| Compound | Symmetry | Functional | Result |
|---|---|---|---|
| ZnMn₃N₂ | P6₃/mmc | r²SCAN | bulk resistivity times mean free path along the axis where the product is largest 33.3 ×10⁻¹⁶ Ω m² |
| Zn₂P₄O₁₂·8H₂O | P1̄ | r²SCAN | conduction-band effective mass at 17° from [11̄0] 0.50 m0; me* at 15° from c 0.51 m0; conduction-band effective mass at 26° from [111] 0.53 m0 |
| NH₄PO₂N₂H₄ | P2₁/c | r2SCAN+rVV10 | effective mass of electrons 0.52 m0 |
| Na₂CaOsCl₈ | P2/m | r2SCAN+rVV10 | average net Bader charge per Na atom 0.88 e; average net Bader charge per Ca atom 1.61 e; average net Bader charge per Os atom 1.54 e; average net Bader charge per Cl atom -0.61 e |